First-principles data

Crystal	Space group	Functional	Remark	Energy relative to the composition-weighted average of CrSb3S8 and CrSb3Se8 in their R-3m forms [meV/atom]
monoclinic CrSb3Se4S4	C2/m	revTPSS	doubtful: it includes the strain energy of another functional's geometry	0.542